We ran ωB97M-V/C-PCM//B3LYP-D4 on the cleavage of the Al-O bond in Al(OH)2(H2O)-OSi(OH)3 (a model cluster for Al silicate) by aqueous HCl (via initial addition of the incoming ligand to the metal, 1 M etchant as a preformed complex, 3 added explicit waters) (remark: this method missed its lab check; includes the metal's uptake of water; the metal may hold too few waters; forms with a further bridge, which can be much lower, were left out) and found that its free energy of the pre-reaction complex with respect to the isolated reactants at 25 °C is -55.7 kJ/mol.
We ran LC-ωPBE-D3(BJ)/SMD//B3LYP-D4 on hydrolysis of the Si–Ge bond in the SiGe cluster model SiF3-Ge(GeH3)3 by H2O in aqueous solution (in neat water with 3 additional explicit waters, associative route) (remark: this method missed its lab check) and found that its free energy of the pre-reaction complex with respect to the isolated reactants at 25 °C is 25.8 kJ/mol, its G(TS1) − G(separated reactants) for Si–O bond formation with H transfer at 25 °C is 57.3 kJ/mol, its free-energy difference at 25 °C (first intermediate, an adduct, minus separated reactants) is 14.3 kJ/mol, its G(TS2) − G(separated reactants) for the Si–Ge bond-breaking step at 25 °C is 97.3 kJ/mol, its ΔG(separated reactants → Int2) at 25 °C, with the bond cleaved and a new substituent on the central atom is 77.8 kJ/mol and its product-complex free energy at 25 °C, referenced to the free reactants is -55.5 kJ/mol.
When the reaction Ir(CH3C(O)CHC(CH2)O)* → Ir* + CH3C(O)CHC(CH2)O* on Ir(100) is calculated with harmonic transition-state theory on optB88-vdW//rev-vdW-DF2 (remark: the same calculation in rev-vdW-DF2 missed its lab check on barriers; the barrier may be too low, as DFT didn't follow the whole path), the log10 of the forward rate coefficient in s⁻¹ at 200 °C is 5.4, the log10 of the forward rate coefficient in s⁻¹ at 300 °C is 6.7, the log10 of the forward rate coefficient in s⁻¹ at 400 °C is 7.6 and the log10 of the backward rate constant in site⁻¹ s⁻¹ at 300 °C and unit coverages is 8.4.
When B trapped at a vacancy of Mo in MoN [Pnma] (B next to 3 N) is calculated with PBEsol on rescaled r²SCAN geometries (remark: not checked against measurements), the Eb of interstitial B to the vacancy (no ZPE, Eb > 0 for attraction) is 2.93 eV and the B–vacancy binding energy (relative to interstitial B, positive for attraction, with r2SCAN ZPE correction) is 2.90 eV.
We ran r²SCAN+rVV10//rev-vdW-DF2 on Ru(dmpd)2 adsorbed on Ru(0001) precovered with 3.8 NH per nm² (1.59 nm² cell, dmpd: 2,4-dimethylpentadienyl) (remark: the same calculation in rev-vdW-DF2 missed its lab check on clean surfaces) and found that its energy of adsorption (negative = exothermic) is -1.14 eV.
When Al_In-Mo_In in bixbyite In2O3 (charge +2, spin 1/2, on the In site with 6 O at a mean 2.18 Å and the In site with 6 O at a mean 2.19 Å, about C1 symmetry, nucleus: In with 6 O at 2.11 to 2.28 Å, 3.38 Å from the atom with the most spin) is calculated with DFT-HSE06, the CQ(¹¹⁵In) is 140 MHz, the nuclear quadrupole coupling asymmetry η is 0.67, the Voronoi spin population of the atom is 0.011 electrons, the local s-channel spin population (PAW-sphere projection) is 0.008 electrons, the atomic p spin population ρp (PAW sphere) is 0.005 electrons and the integrated d spin density inside the atomic PAW sphere is 0.001 electrons.
We ran r²SCAN on HSE06 geometries on Mg_B-H_i in h-BN [P63/mmc] (at the measured lattice, charge +1, spin 1/2, about C1 symmetry, nucleus: N with 2 B at 1.41 to 1.42 Å and 1 Mg at 1.96 Å, 2.69 Å from the atom with the most spin) and found that its ¹⁴N nuclear quadrupole coupling constant is -1.24 MHz and its Voronoi spin population of the atom is 0.242 electrons.
When random substitution of aluminum by germanium in cubic Al [Fm-3m] (N_defects/N_sites = 25.0/100, static ions, directional average) is calculated with PBEsol + Kubo-Greenwood, the ρ0 is 11.2 micro-ohm cm and the concentration-normalised residual resistivity of the defects is 0.45 μΩ cm per % of sites.
We ran G0W0@ωB97X-D3(BJ)//ωB97X-D3(BJ) on gaseous RhCp(CO)(N2) (name: carbonyl(cyclopentadienyl)(dinitrogen)rhodium) (remark: not checked against measurements) and found that its ionisation energy of occupied level 13, counted from the highest, degenerate levels grouped is 17.8 eV, its ionisation energy of occupied level 14, counted from the highest, degenerate levels grouped is 18.3 eV, its ionisation energy of occupied level 15, counted from the highest, degenerate levels grouped is 18.4 eV, its ionisation energy of occupied level 16, counted from the highest, degenerate levels grouped is 19.8 eV, its ionisation energy of occupied level 17, counted from the highest, degenerate levels grouped is 22.8 eV and its ionisation energy of occupied level 18, counted from the highest, degenerate levels grouped is 27.2 eV.
We ran PBEsol on HSE06 geometries on Ca on Zr's site next to Ta on Zr's site in monoclinic ZrO2 [P21/c] (charge -2, spin 1/2, about C1 symmetry, nucleus: Ta with 7 O at 1.97 to 2.25 Å, part of the defect and with the most spin) and found that its Voronoi spin population of the atom is 0.456 electrons.
When a short-circuited CoSi2(001)/Hf0.5Zr0.5O2(001)/CoSi2(001) capacitor with a ferroelectric Pca2_1 film and Si-terminated electrodes (8 cation planes thick, ordered alloy, fluorite-type CoSi2 strained to fit the film, abrupt single-domain model, polarization counted from cubic fluorite, with 1 O added for each outermost cation at its top interface, polarized toward the top interface) is calculated with r²SCAN+rVV10 (remark: the same calculation in HSE06 missed its lab check; the electrode is strained by up to 5.1%; an electrode reconstructed), the conduction-band offset from the electrode Fermi level (P away from the interface) is 1.46 eV, the conduction-band offset from the electrode Fermi level (P toward the interface) is 1.16 eV, the EF − EV at the interface that the polarisation points away from is 3.13 eV and the hole barrier Φh at the interface with positive bound polarization charge is 3.43 eV.
We ran DFT-r2SCAN on Sr_Ga in monoclinic Ga2O3 (charge state -1, on the octahedral gallium site) and found that its Sr off-site displacement Δr is 0.23 Å.